{"formula": "rhombohedral Zn2GaCr3Te8", "sg": "No. 166", "xc": "r2SCAN+rVV10", "mean phonon frequency [cm-1]": 138, "Debye temperature of the mean phonon frequency [K]": 265, "widest phonon gap [cm-1]": 11, "zero point energy [meV/atom]": 25.7, "isochoric specific heat at 298 K [J/(g K)]": 0.243}